Simulation summary

intermediate of the gas-phase ligand exchange Mo((CH3)3CN)2(N(CH3)2)2 + BH3 → MoH((CH3)3CN)2(N(CH3)2) + BH2N(CH3)2, singlet state, after bond formation but before bond cleavage; ωB97M-V//ωB97X-D3(BJ) (remark: not checked against measurements); enthalpy at 298 K relative to the separated reactants: -163.7 kJ/mol
bare (010)-oriented β-Ga<sub>2</sub>O<sub>3</sub> surface, surface Ga atom (bonded to 3 O, and to O of the adsorbate; 0.1 Å below the adsorbate-free surface's top heavy atom; Ga-O 1.81 to 1.87 Å, Ga-adsorbate O 1.89 Å) beside reacted HCOOH (split into CHO2 (on Ga) and H (on O)), at a coverage of 0.73/nm²; PBEsol ΔSCF on r²SCAN+rVV10 geometries (remark: its lab check passed, but had no case like this; the surface is metastable, as it has a lower form; its calibration, in a metal, may not carry over; other products may be lower); core-level Ga 2p3/2 binding energy (from the vacuum level of the adsorbate-free surface, calibrated to one measured line): 1123.73 eV
RuCl(CO)* dissociation into RuCl* and CO* on the Al/Ru-terminated RuAl(110) surface; RPBE//rev-vdW-DF2 (remark: the barrier may be too low, as DFT didn't follow the whole path; an earlier saddle may be higher); activation barrier from the adsorbed reactant: 0.20 eV
single Co adatom on one layer of pseudomorphic Pd on Cu(111); r²SCAN+rVV10 (remark: a lower site may have been missed; the added element's arrangement is assumed); distance to the nearest Pd atom (at the easiest hop's saddle): 2.38 Å; height above the clean surface's outermost atom (at the easiest hop's saddle): 2.06 Å; Bader charge (at the easiest hop's saddle): 0.48 e; magnitude of its Hirshfeld spin moment (at the easiest hop's saddle): 2.50 μB
adsorbed ruthenium cluster of 3 atoms on clean monoclinic WO<sub>3</sub>(001), without surface reaction; r²SCAN+rVV10 (remark: this method missed its lab check; an atom lies within the surface); energy of the heaped or upright form less the flat-lying form: 0.60 eV
the reaction N2H4* → NH2NH* + H* on Ru(0001) precovered with 1.9 (MeCp) per nm², 1.59 nm² cell; optB88-vdW//rev-vdW-DF2 (remark: the same calculation in rev-vdW-DF2 missed its lab check on clean surfaces' barriers; any barrier to entering the layer is left out); energy of the transition state relative to the gas-phase reactant: -0.40 eV
monoclinic HfO2 (space group P21/c), Sc on Hf's site next to Ti on Hf's site, charge 0, spin 1/2, about C1 symmetry, nucleus: Hf with 7 O at 2.05 to 2.23 Å, 2.23 Å from the atom with the most spin; HSE06 hybrid DFT (remark: a lower, rearranged state exists); net spin on the atom (in its Voronoi cell): -0.013 electrons; net p spin on the atom (in its PAW sphere): -0.001 electrons; net d spin on the atom (in its PAW sphere): -0.012 electrons
NiAl (space group Pm-3m, No. 221), randomly distributed substitutional W on Al sites, 6% of Al sites, equivalent to 2.8 per 100 total lattice sites; DFT (PBEsol); density of states at the Fermi level: 0.43 states/(eV atom)